Calculated properties

HfSiO4 in I41/amd, B on Si's site next to F on O's site, in its lowest form at each charge by r2SCAN meta-GGA (remark: not checked against measurements) => minimum principal component of the elastic dipole tensor for q = 0 (positive = expansive) -11.1 eV, intermediate eigenvalue of the elastic dipole tensor in charge state 0 (positive for lattice expansion) -8.2 eV, elastic dipole tensor, max. principal value (q = 0, > 0 for expansion) 0.3 eV
H interstitial near the interfaces of a Hf0.5Zr0.5O2/SiO2/Si(001) gate stack, 3.1 Å into the amorphous Hf0.5Zr0.5O2 from interface 2, the first interface of SiO2 with Hf0.5Zr0.5O2, bonded to 1 O at charge +1, bonded to 2 Hf + 1 Zr at charge -1, Fermi level at the VBM of Si, against H2 molecules by HISS (remark: one site in one model; not checked against measurements) => E_form(q = +1) -1.08 eV, E_form(q = -1) 1.69 eV
monoclinic HfO2 in P21/c, F on O's site next to Mg on Hf's site, charge 0, spin 1/2, on the O site with 3 Hf at a mean 2.08 Å, about C1 symmetry, nucleus: F with 1 Mg at 2.07 Å and 2 Hf at 2.14 to 2.23 Å, part of the defect, 2.72 Å from the atom with the most spin by DD-PBE0 on HSE06 geometries (remark: this charge is never the stable one) => isotropic ¹⁹F hyperfine coupling constant 4.54 MHz, axial component b of the fluorine-19 hyperfine interaction (A∥ = a_iso + 2b) 6.79 MHz, atomic spin population (Voronoi partitioning) 0.002 electrons
aqueous-phase deprotonation step [Sn(C6H6O7)(OH)2(H2O)2] → [Sn(C6H5O7)(OH)2(H2O)]⁻ + H2O + H⁺, ligand, in any protonation state: citrate by ωB97M-V/SMD//B3LYP-D4 with 12 explicit outer waters (remark: this method missed its lab check; the method's mean absolute error on like measurements is 1.6 log units) => pK_a at 25 °C -0.2, ΔG° of reaction at 25 °C -1.0 kJ mol⁻¹
a-InGaZnO (In:Ga:Zn = 5:1:3), O atom (bonded to 3 In and 1 Zn; 2.98 Å from the defect) at an O vacancy (charge +2; the missing O was bonded to 2 In and 2 Zn; nearest metals In at 2.1 Å, Zn at 2.4 Å, In at 2.6 Å, Zn at 2.8 Å and Zn at 2.8 Å) by LAK on r2SCAN geometries (remark: such values missed their lab check; a learned potential made the glass; includes a lasting rearrangement of the glass) => C_Q(¹⁷O) -1.75 MHz
Ge(100)-(2×1), with one I on each dimer atom, etch step (*Ge)2(*GeI)GeI + HI(g) → (*Ge)(*GeI)GeI2 + *GeH (HI breaking the Ge-Ge back bond), 1.28 nm² cell by r2SCAN+rVV10 (remark: this method missed its lab check on barriers; a higher saddle may lie on the way; a lower path may exist) => energy barrier from the adsorbed reactants to the transition state 2.47 eV, transition-state energy relative to the separated reactants 2.24 eV, backward barrier 1.16 eV, effective barrier (largest energy rise from an earlier to a later state along the pathway) 2.47 eV
dissociation of adsorbed SiH2I2 into SiH2I* and I* on Si-terminated NiSi2(111) bearing 1.7 PF3 per nm², 1.15 nm² cell by RPBE//rev-vdW-DF2 (remark: any barrier to entering the layer is left out; only an estimate, as no saddle converged) => energy of the activated complex relative to the reactant in the gas phase 0.59 eV
transition state of the gas-phase protolysis MoCp2Cl2 + N2H4 → Mo(NH2NH)CpCl2 + CpH, triplet path, step 1 of 2 by ωB97X-D3(BJ) => magnitude of the imaginary vibrational frequency 148 cm-1, Hirshfeld fragment charge (first reactant) -0.36 e, summed atomic spin populations Σρ_spin of the reactant 1 fragment 1.96
O1 Zn1, Na_Zn–N_O, charge -1, C3v symmetry, local vibrational mode: the 2nd highest of 2, in a phonon gap by PBEsol at r2SCAN's lattice (remark: its lab check passed, but had no case like this) => ω_harm 352 cm-1
Al2 As1 Sb1 in P-4m2, No. 115, H_As defect, an ordered alloy by r2SCAN+rVV10 => shortest H–Al bond length, q = +2 1.87 angstrom, magnitude of the H displacement from its lattice site for defect charge +2 1.11 angstrom, shortest H–Al bond length, q = 0 1.79 angstrom, magnitude of the H displacement from its lattice site for defect charge 0 1.41 angstrom, shortest H–Al bond length, q = -1 1.66 angstrom, magnitude of the H displacement from its lattice site for defect charge -1 1.32 angstrom
conversion of H2O2 and SiF(OH)(GeH3)2 to H2O and SiF(OH)(GeH3)(OGeH3) in an aqueous medium, undissociated molecules at 1 mol/L in pure water, no explicit solvent by PBE0-D3(BJ)/SMD//B3LYP-D4 (remark: checked against only a few measurements) => ΔG_rxn at 25 °C -453.7 kJ mol⁻¹
amorphous gallium-zinc oxide (2:1 Ga:Zn), O atom (bonded to 2 Ga and 1 Zn; 3.83 Å from the defect) at interstitial H (charge -1; as H on metal; nearest metals Zn at 1.6 Å, Ga at 1.9 Å, Ga at 2.9 Å, Ga at 2.9 Å and Ga at 3.0 Å) by HSE06 on r2SCAN geometries (remark: such values missed their lab check; a learned potential made the glass; usually not the lowest form at this charge) => C_Q(¹⁷O) 5.55 MHz
short-circuited TiN(111)/ZrO2(001)/TiN(111) capacitor with a polar Pca2_1 film and Ti-terminated electrodes, 8 cation planes thick, rock-salt TiN strained to fit the film, abrupt single-domain model, polarization counted from cubic fluorite, with 1 O removed for each outermost cation at its top interface by PBEsol on r2SCAN+rVV10 geometries (remark: not checked against measurements; a band edge is near the Fermi level in r2SCAN+rVV10, so carriers may spill into the film; electrons in the film probably pin an interface's barrier) => shift in the average of the top and bottom electron barriers on switching the polarization from down to up -0.16 eV
oxygen interstitial (O_i) in a-In-Ga-Zn-O with In:Ga:Zn = 1:1:2, at a site where it rests at charge 0 as a peroxide ion, with O bonded to Zn at 1.97 Å, In at 2.17 Å, and O bonded to Zn at 2.06 Å, Zn at 2.06 Å, Zn at 2.41 Å by DD-PBE0 (remark: a learned potential made the glass; not checked against measurements, and a related check on crystals missed; one site in one model) => (0/2-) thermodynamic transition level below the conduction band edge 1.24 eV, (0/2-) thermodynamic transition level above the valence band edge 2.31 eV
C1 Ta2 in P-3m1, No. 164, Ru_i migration by PBEsol on r2SCAN geometries (remark: not checked against measurements) => migration energy in the (001) plane 3.08 eV, Em (3D), upper bound 3.66 eV
HI* + F* → HF* + I* on Ru(0001) (11.8 F/nm² precoverage), 1.02 nm² cell by rev-vdW-DF2 (remark: this method missed its lab check on clean surfaces' barriers; the barrier may be far too high, as the top wasn't joined to the reactant; a lower path, on which other bonds change too, may exist; no saddle, as the path falls straight to the products) => activation energy along the proposed path, from separately adsorbed reactants 0.39 eV
gas-phase dissociative ionization e⁻ + MnCp(CO)2(CNMe) → MnCp(CO)2⁺ + CNMe + 2 e⁻, CNMe: methyl isocyanide by PBE0-D3(BJ)//ωB97X-D3(BJ) (remark: the double hybrid and the other functionals disagree; a ground state's spin is unsure) => thermodynamic energy threshold E_thr at 0 K 8.72 eV
clean tantalum (110) surface, ordered monolayer of the alcohol C18H38O (R-OH → RO* + ½ H2, R = octadecyl), 5.21 molecules per nm², 2 per cell by optB88-vdW on rev-vdW-DF2 geometries (remark: not checked against measurements; noisy by about 0.05 eV) => work function of the bare surface 4.99 eV
Co in Fm-3m, No. 225, substitutional-interstitial Cu-C pair (Cu on the Co site), 108-site supercell by r2SCAN meta-GGA (remark: not checked against measurements; r2SCAN overstates cobalt's moment; only an order of magnitude, with no vibrational entropy) => log10 of the equilibrium association constant K = [XY]/([X][Y]) in dilute solution at 100 °C (pair and free-solute concentrations per host atom) 2.1, log10 of the equilibrium association constant K = [XY]/([X][Y]) in dilute solution at 400 °C (pair and free-solute concentrations per host atom) 1.8
N5 Ta4 in I4/m, No. 87, Re solute, rich limits set by the pure elements or spontaneous vacancies, ignoring other compounds by PBEsol on r2SCAN geometries (remark: not checked against measurements; this route is in doubt) => Q_int (equilibrium, Ta-rich, from the most stable site) 5.13 eV, Q_int (equilibrium, N-rich, from the most stable site) 7.87 eV
gaseous AsI, name: arsenic monoiodide by binary-encounter-Bethe (BEB) theory on Hartree-Fock orbitals with an ωB97M-V threshold (remark: this method missed its lab check) => maximum total electron-impact ionization cross section 9.68 Å²
V_Si at the Pd-terminated (11-20) surface of Fe2P-type Pd2Si, ideal cut, lowest-energy termination by DFT (PBEsol) (remark: not checked against measurements; its lowest form is Pd vacancy plus Pd on Si's site; this ideal face wouldn't be stable in equilibrium; the crystal distorts easily, so it may depend on the cell) => effective formation energy E_f,eff at T = 300 °C, referenced to the stoichiometric bulk 1.12 eV
short-circuited TiB2(0001)/ZrO2(001)/TiB2(0001) capacitor with a polar Pca2_1 film and Ti-terminated electrodes, 8 cation planes thick, AlB2-type TiB2 strained to fit the film, abrupt single-domain model, polarization counted from cubic fluorite by PBEsol with a finer k-mesh on r2SCAN+rVV10 geometries (remark: the same calculation in r2SCAN+rVV10 missed its lab check; includes any change in the interface's bonding) => ΔφBn on switching P from pointing toward the electrode to pointing away from it 0.32 eV
aqueous cleavage of the Si-P bond of SiH2(OH)-PH2 (a cluster model of phosphorus-doped silicon) by water (helped by H3PO4), 3 further explicit waters, etchant at 1 mol/L, associative path by ωB97M-V/SMD//B3LYP-D4 (remark: this method missed its lab check) => gas-phase electronic component of the free-energy barrier at 25 °C 27.1 kJ mol⁻¹, continuum solvation term of the activation Gibbs energy ΔG‡ at 25 °C 3.9 kJ mol⁻¹, ΔZPVE term in ΔG‡ (25 °C) -3.2 kJ mol⁻¹, ΔH_therm contribution to ΔG‡(25 °C) -1.6 kJ mol⁻¹, activation entropy term −TΔS‡ at 25 °C 53.6 kJ mol⁻¹
the aqueous cleavage of the Si-O bond of Si(OH)3-OH by HF2⁻, 2 further explicit waters, etchant at 1 mol/L, associative path by DLPNO-CCSD(T)/CBS//B3LYP-D4 plus ωB97M-V/SMD solvation (remark: this method missed its lab check) => ΔG(separated reactants → reactant complex) at 25 °C 4.0 kJ mol⁻¹, free energy of the Si–F bond-forming transition state TS1 relative to the isolated reactants at 25 °C 43.1 kJ mol⁻¹, relative Gibbs energy of the intermediate adduct (25 °C, separated reactants taken as zero) 24.2 kJ mol⁻¹, Gibbs free energy of TS2 (Si–O bond cleavage with H transfer) relative to the separated reactants at 25 °C 42.6 kJ mol⁻¹, G_rel of the product complex (25 °C, reference: infinitely separated reactants) -6.8 kJ mol⁻¹
gaseous LaCl3(PMe3)⁻, doublet, anion of: trichloro(trimethylphosphine)lanthanum by ωB97X-D3(BJ) => La–Cl distance (center to ligand) 2.711 angstrom, La-P internuclear distance 3.013 angstrom, minimum bond angle θ(Cl–La–Cl) 113 °, max. bond angle Cl-La-Cl 118 °, smallest ∠(Cl–La–P) 74 °, maximum Cl–La–P valence angle 162 °
bare NiSi(010), in the setting Pnma, whose b is the shortest axis, N atom (bonded to 2 C and Hf, and to Ni of the surface) of intact adsorbed Hf(NEtMe)4, coverage 0.44 per nm² by RPBE ΔSCF on r2SCAN+rVV10 geometries (remark: its lab check passed, but had no case like this; the thin slab distorts; the surface is metastable, as it has a lower form) => N 1s core-level binding energy (CLBE, Fermi-level reference, aligned to one measured peak) 398.74 eV
one Zn adatom at the A step of Ag(111), the step with a square microfacet by transition-state theory on r2SCAN+rVV10 (remark: this method missed its lab check on barriers; the prefactor is assumed, and may be tenfold off) => rate constant k(25 °C) per path for descent of the step by the exchange mechanism 4.5e+08 s⁻¹, rate constant k(100 °C) per path for descent of the step by the exchange mechanism 2.3e+09 s⁻¹, rate constant k(250 °C) per path for descent of the step by the exchange mechanism 1.5e+10 s⁻¹, rate constant k(400 °C) per path for descent of the step by the exchange mechanism 4.2e+10 s⁻¹
amorphous SiO2 with 4.1 F per nm², ligand transfer F* + HI → I* + HF, which hands I to a top Si atom (originally bonded to 3 O and 1 F), 1.45 nm² cell by r2SCAN+rVV10 (remark: this method missed its lab check on barriers; one patch of a glass that a learned potential made; the surface is metastable, as it has a lower form) => intrinsic activation energy (relative to the adsorbed reactant) 1.95 eV, transition-state energy relative to the separated reactants 1.65 eV, transition-state energy relative to the adsorbed products 1.06 eV, overall activation energy with desorption included, taken as the largest climb from any state to a later one 1.95 eV
Cu on Al sites at the coincidence-matched interface of bilayer graphene with Al3Sc(111), one solute atom per 0.87 nm², matched at 3:16 surface cells, rotated by 30°, graphene strained by 1.8% and 1.8% by rev-vdW-DF2 (remark: not checked against measurements; an idealized interface, with no sites tried inside the graphene) => segregation energy at the most stable site, relative to a substitutional site in bulk Al3Sc (negative = favorable segregation) 0.46 eV
Si vacancy with 3 added H atoms near the Si2N2O/Si(001) interface, 3.5 Å into the Si from interface 1 by HSE06 hybrid DFT (remark: one site in one model) => net magnetic moment (spin only) in charge state 0 1 Bohr magnetons, Hirshfeld spin moment of the Si atom carrying the most spin, charge state 0 0.52 Bohr magnetons
a-InGaZnO (In:Ga:Zn = 4:1:1), O atom (bonded to 4 In; 2.61 Å from the defect) at an O vacancy holding two H (charge 0; as two H on metals; the missing O was bonded to 3 In and 1 Zn; nearest metals In at 2.2 Å, Zn at 2.2 Å, In at 2.3 Å, In at 2.5 Å and Ga at 3.2 Å) by HSE06 on r2SCAN geometries (remark: such values missed their lab check; a learned potential made the glass) => C_Q(¹⁷O) 1.97 MHz